DFT results

Q: What does r2SCAN+rVV10 shifted to the HSE06 gap give for hexagonal TlScSe2 in P63/mmc?
A: The calculated absorption threshold measured from the band-gap energy is 1.50 eV, the direct absorption onset at α = 10 μm⁻¹ is 3.04 eV, the α_direct at λ = 589 nm is 0.021 per μm and the limiting efficiency of a 0.5-micrometre-thick solar cell based on the direct absorption spectrum is 3.9 %.

Task: estimate the r2SCAN shifted to the HSE06 gap result for Ba3CaTc2N6 in P-3m1.
Answer: calculated absorption threshold measured from the band-gap energy 0.37 eV, direct absorption onset at α = 10 μm⁻¹ 2.99 eV, α_direct at λ = 589 nm 0.51 per μm and limiting efficiency of a 0.5-micrometre-thick solar cell based on the direct absorption spectrum 14.9 %